Computed values

With MS2, we obtain for Al8P3As5 (Pm) (-1.2% uniaxial strain along [001]) an average electron effective mass of 0.32 m_0.
Calculations on monoclinic Pb2ZnO3 (C2/m) with PBEsol+D3(BJ) yield an average electron effective mass of 0.72 m_0.
With PBEsol, we obtain for LiZnP (F-43m) (-1% biaxial strain in the (001) plane) an average electron effective mass of 0.31 m_0.
When SiO2 (amorphous) is measured, the electron mass is 0.5 m_e (film, tunnelling effective mass, thermally grown thin oxide, Fowler-Nordheim tunnelling). Calculations on beta-quartz SiO2 (-1.6% biaxial strain in the (0001) plane) with PBE yield an average electron effective mass of 0.53 m_0.
In the lab, RbI (Fm-3m) shows an electron mass of 0.72 m_e (polaron mass, low temperature, cyclotron resonance). Calculations on rock-salt RbI (Fm-3m) with PBE yield an average electron effective mass of 0.34 m_0.
With PBEsol, we obtain for rhombohedral Y6ScInN8 (R-3m) an average electron effective mass of 0.27 m_0.
Calculations on trigonal MgCdZn2S4 (P3m1) (+1.5% biaxial strain in the (0001) plane, other dimensions held) with PBEsol yield an average electron effective mass of 0.17 m_0.
Calculations on cubic BaSrTiSnO6 (F-43m) with LAK (remark: doubtful) yield an average electron effective mass of 3.40 m_0.
With GLLB-SC, we obtain for a nanosheet of In4TeSeS2 (+1% uniaxial strain in its plane, at right angles to a shortest lattice vector) an average electron effective mass of 0.24 m_0.
With GFN1-xTB (tight binding), we obtain for monoclinic GeSi2N4 (P2_1/m) (+3% biaxial strain in the (001) plane, other dimensions held) an average electron effective mass of 0.98 m_0.
As measured, C (diamond, Fd-3m) at ambient pressure has an electron mass of 0.386 m_e (single crystal, conductivity, time-resolved cyclotron resonance). Calculations on lonsdaleite (C) (P6_3/mmc) (at 8 GPa) with GFN1-xTB (tight binding) yield an average electron effective mass of 0.50 m_0.
Calculations on monoclinic K2ClBr (C2/m) (+4.5% shear strain between [100] and [010]) with optB88-vdW yield an average electron effective mass of 0.40 m_0.
With LDA, we obtain for orthorhombic Li4TiO4 (Cmcm) (-0.5% uniaxial strain along [001]) (remark: doubtful: the k-points may have missed a band edge, or a crossing of bands) an average electron effective mass of 4.77 m_0.
Calculations on trigonal ZrSn4S8Se2 (P3m1) (+0.5% biaxial strain in the (0001) plane) with PBE+D3(BJ) yield an average electron effective mass of 0.59 m_0.
With r2SCAN, we obtain for Al4TeSe2S (P3m1) an average electron effective mass of 0.68 m_0.
With PBE, we obtain for LaYH6O6 (P-6) (+1.2% biaxial strain in the (0001) plane) an average electron effective mass of 0.52 m_0.